First-principles data

LuScB8 (Pmc21) | r²SCAN | formation energy per atom: -0.56 eV per atom
ClO2F (P21/c) | r2SCAN+rVV10 | formation energy per atom: -0.32 eV per atom
orthorhombic AgAlO$_{2}$ | GGA-PBE | formation energy per atom: -1.86 eV per atom
SrCa$_{2}$WO$_{6}$ (Pc, no. 7) | r²SCAN | formation energy per atom: -3.05 eV per atom